Computed values

- Hf0.5Zr0.5O2 (Pca2₁) doped with Ti at 6.25% of the cation sublattice, (001) film at 0% biaxial strain, one quasi-random Hf15Zr15Ti2O64 cell: r²SCAN+rVV10 (remark: not checked against measurements) εr^S (static, mean) 25.3, static dielectric constant perpendicular to the film plane at constant strain 26.6, tr(ε∞)/3 5.02, εa at fixed strain (static, long axis) 21.7, κ along b (static, fixed strain) 27.5, static dielectric constant parallel to the polarization axis c at constant strain 26.6
- chlorine-terminated Si0.5Ge0.5 (100) in the 2×1 reconstruction with singly capped dimer atoms, recoil ejection of GeCl from the surface, kick 25° from the outward normal at a random open azimuth to the group GeCl as a whole, which has 2 Ge-Ge and 1 Ge-Si bonds to the surface and whose Ge lies 2.05 Å below the highest atom, 1.22 nm² cell at 0 K, one trajectory after a recoil of 7.157 eV: r²SCAN molecular dynamics outward normal displacement Δz of GeCl at 184.56 fs 3.51 angstrom, outward normal displacement Δz of GeCl at 228.28 fs 4.04 angstrom, outward normal displacement Δz of GeCl at 272 fs 4.53 angstrom, outward normal displacement Δz of GeCl at 315.72 fs 5.00 angstrom
- gas-phase abstraction Cu(iPr-amd) + H → Cu(CH3CH(CH3)NC(CH2)NCH(CH3)CH3) + H2, iPr-amd: N,N'-diisopropylacetamidinate: PBE0-D3(BJ)//ωB97X-D3(BJ) (remark: the same calculation in ωB97M-V missed its lab check on activation energies) activation enthalpy ΔH‡ at 298 K for the doublet pathway from isolated reactants 16.9 kJ/mol
- gas-phase formation of SiCl3CH2CH3 and Al(C2H5)2Cl from SiCl4 and Al(C2H5)3 via ligand exchange: ωB97X-D3(BJ) first reactant's reacting Si–Cl bond length 2.02 angstrom, Mayer bond order of the first reactant's reacting silicon–chlorine bond 1.25, Hirshfeld charge of Si in the first reactant 0.34 e, Al–C interatomic distance for the bond undergoing reaction in the second reactant 1.96 angstrom, MBO(Al–C) for the reacting bond in the second reactant 1.03, charge on the aluminum centre in the second reactant by Hirshfeld partitioning 0.57 e
- diamond cubic silicon [Fd-3m], N(Si)-B(Si) associate, in its lowest form at each charge: r2SCAN ΔV_rel (q = -1, EF = EV) -31.1 Å³, relaxation volume in charge state -1 with the Fermi level at the conduction band minimum -28.3 Å³, biaxial strain coefficient of the formation energy ((001) plane, tensile strain positive) in charge state -1, Fermi energy at the valence-band maximum 238 meV/%, rate of change of the formation energy with uniaxial-stress tensile strain along [110], q = -1, Fermi energy at the valence band edge, lowest value over orientations 37 meV/%, max ∂E_form/∂ε for [110] uniaxial stress, tension positive, maximum taken over orientations, charge state q = -1, εF = VBM 187 meV/%
- two H sitting in one O vacancy of amorphous Ga-Zn oxide having Ga:Zn = 2:1: HISS (remark: a learned potential made the glass; not checked against measurements) SD over sites of the vacancy-filling reaction energy per H atom, H2 gas as source, charge 0 before and 0 after filling, EF = E_CBM 0.21 eV, SD over sites of the vacancy-filling reaction energy per H atom, H2 gas as source, charge +2 before and 0 after filling, EF = E_CBM 0.26 eV
- gallium arsenide (GaAs) [F-43m], Zr_Ga at the (110) APB, after sliding sideways from the ideal structure, charge +1, relative to its site in the bulk: r²SCAN (VASP) (remark: not checked against measurements) site energy at 0.9 Å from the fault center with 1 Ga and 3 As neighbors 0.564 eV, E_site at d = 3.0 Å from the fault center (next to 4 As) -0.074 eV, E_site at d = 5.0 Å from the fault center (next to 4 As) -0.027 eV, E_site at d = 7.0 Å from the fault center (next to 4 As) -0.017 eV
- non-crystalline InGaZnO4 formed by cooling at 3 kelvin per picosecond, O atom (bonded to 1 Ga and 2 Zn at 1.82 to 1.96 Å), defect-free, quenched sample 1: r²SCAN with semicore states (remark: such values missed their lab check; a learned potential made the glass) ¹⁷O QCC (C_Q) -4.35 MHz
- CrB-type ScSi [Cmcm], (111) top surface, current in that plane and perpendicular to [1-10], single crystal with fully diffuse surfaces: r²SCAN + a Boltzmann size-effect model (remark: not checked against measurements; its bulk resistivity comes from a calculation that missed its lab check) resistivity of a 5 nm wide square wire at 295 K 75.5 micro-ohm cm, resistivity of a 10 nm wide square wire at 295 K 51.1 micro-ohm cm, resistivity of a 20 nm wide square wire at 295 K 38.8 micro-ohm cm
- V_O near the a-Al2O3/a-InGaZn4O7 interface, 6.4 Å into the amorphous InGaZn4O7 from interface 1, total charge +1, reaction: H in the O vacancy → the vacancy + H on a nearby anion: r²SCAN + transition-state theory with a kT/h prefactor (remark: one path at one site in one model; the products have a lower arrangement; not checked against measurements) log10 k_−1 (k_−1 in s⁻¹, reverse step, ZPE-corrected) at 125 °C 2.2, log10 k_−1 (k_−1 in s⁻¹, reverse step, ZPE-corrected) at 400 °C 6.8
- (11-20) 180° domain wall in wurtzite Al0.792Sc0.208N, the armchair inversion boundary, one random arrangement of 240 sites: r²SCAN+rVV10 (remark: not checked against measurements) domain wall formation energy (DWE) 259 mJ/m², mean DW migration barrier, planar wall, per step 220 mJ/m²
- He + Li system (two neutral atoms in free space), lowest electronic state found, relative to the separate atoms: scalar-relativistic Hartree-Fock (remark: not checked against measurements) pair interaction energy at an interatomic distance of 1.2 Å 1.482 eV, pair interaction energy at an interatomic distance of 1.3 Å 1.022 eV, pair interaction energy at an interatomic distance of 1.4 Å 0.742 eV, pair interaction energy at an interatomic distance of 1.5 Å 0.571 eV, pair interaction energy at an interatomic distance of 1.6 Å 0.464 eV, pair interaction energy at an interatomic distance of 1.8 Å 0.346 eV
- β-Si3N4(0001) with 6.0 NH2 and 6.0 NH per nm², reaction N-GaEt2* + NH3 → N-GaEt(NH2)* + C2H6 (co-reactant's ligand exchange; following N-H* + GaEt3 → N-GaEt2* + C2H6; the grafted Ga is bonded to one N and one NH2 of the surface), 1.50 nm² cell: transition-state theory on ωB97M-V//r²SCAN+rVV10 (remark: r2SCAN+rVV10 missed its lab check on barriers) lg(k/s⁻¹), adsorbed state → TS, at 300 °C -0.8, lg(k/s⁻¹), adsorbed state → TS, at 400 °C 1.3
- extra Al atom in borosilicate glass with four B to 15 Si, charge +2, mean over cells' lowest sites: r2SCAN (remark: the glass is a bond-switching model) Bader effective charge of Al, positive for electron loss 2.22 e, net spin moment 1 Bohr magnetons
- gas-phase electron-impact dissociative ionization ClO2 + e⁻ → O⁺ + ClO + 2e⁻: B2GP-PLYP-D3(BJ)//ωB97X-D3(BJ) (remark: not checked against measurements) thermodynamic threshold (T = 0 K) 16.13 eV
- CuNbTe2 [P21/m], r2SCAN structure, axes b < a < c: r²SCAN+SOC ⟨vF⟩ 3.12 ×10⁵ m/s
- zinc blende ZnO doped with 4.17% Ca on the cation sites, stress-free, one quasi-random Zn46Ca2O48 cell: LDA (remark: not checked against measurements) a-axis lattice parameter 4.513 angstrom
- ring-opening reaction of cyclo[CCHCHCHCH]* to adsorbed CHCHCHCHC over Ru(0001): rev-vdW-DF2 (remark: not checked against measurements) reaction energy at infinite separation of the adsorbed species -0.91 eV
- bare monoclinic HfO2(-111), Cl atom (bonded to Ti, and to Hf of the surface; one of 3 alike) of intact adsorbed TiCl4, coverage 0.76 per nm²: HSE06 ΔSCF on r²SCAN+rVV10 geometries (remark: its lab check passed, but had no case like this) Cl 2p3/2 binding energy (referenced to the vacuum level of the adsorbate-free surface, calibrated to one measured line) 204.31 eV
- clean Cu(111), reaction Ru(EtCp)2 → C14H17Ru* + H* (by C-H scission; Ru(EtCp)2 = bis(ethylcyclopentadienyl)ruthenium) at a full inhibitor layer of iodoethane (bound by EtI → C2H5* + I*; 2.7 per nm²), 1.48 nm² cell, gas at 10 Pa: transition-state theory on r²SCAN+rVV10 (remark: not checked against measurements; assumes that the H is carried off; with estimated vibrations) log10(r_net / s⁻¹) per site at 150 °C, competing reactions neglected -11.3, log10(r_net / s⁻¹) per site at 250 °C, competing reactions neglected -9.3, log10(r_net / s⁻¹) per site at 350 °C, competing reactions neglected -7.8
- α-cristobalite SiO2(101) surface with 4.9 single silanols/nm², etch step (*O)3Si(SH) + HF(g) → (*O)2SiF(SH) + *OH (HF breaking the Si-O back bond), 1.63 nm² cell: transition-state theory on HSE06-D3(BJ)//r²SCAN+rVV10 with a CCSD(T) cluster correction (remark: r2SCAN+rVV10 missed its lab check on barriers) log base 10 of the number of barrier crossings per second per open site from the gas at 25 °C and 1 Torr -15.0, log base 10 of the number of barrier crossings per second per open site from the gas at 250 °C and 1 Torr -7.7, log base 10 of the number of barrier crossings per second per open site from the gas at 600 °C and 1 Torr -3.7, log₁₀[k(25 °C)/s⁻¹] for reaction from the adsorbed complex -13.0, log₁₀[k(250 °C)/s⁻¹] for reaction from the adsorbed complex -2.3, log₁₀[k(600 °C)/s⁻¹] for reaction from the adsorbed complex 3.3
- the reaction Ti(NH2)(HF)F* → Ti(NH2)F* + HF* on N/Ti-terminated TiN(100): rev-vdW-DF2 (remark: freeing the products takes more than this barrier; a reactant or product has no intact minimum) Ti–F distance in the transition state, breaking bond 3.27 angstrom, imaginary frequency of the transition state (magnitude, rigid slab) 46 cm^-1, q_Bader(ads) at the TS -0.14 e, ZPE correction to Ea,fwd -0.01 eV
- Mo(110) surface reaction step MoCl5(s) + SiH3(s) → MoCl4(s) + SiH3Cl(s), with (s) denoting an adsorbed surface species: r²SCAN+rVV10//rev-vdW-DF2 (remark: this method puts whole depositions too far uphill) reaction energy at infinite separation of the adsorbed species -0.29 eV
- amorphous In-Ga-Zn-O (In:Ga:Zn = 2:1:2), O atom (bonded to 1 In, 1 Ga and 2 Zn; 3.39 Å from the defect) at an O vacancy holding two H (charge +2; as one H on metal and a hydroxyl; the missing O was bonded to 2 In, 1 Ga and 1 Zn; nearest metals Zn at 1.9 Å, In at 2.2 Å, Ga at 2.4 Å, In at 2.6 Å and Zn at 3.2 Å): LAK on r²SCAN geometries (remark: such values missed their lab check; a learned potential made the glass) ¹⁷O QCC (C_Q) 3.10 MHz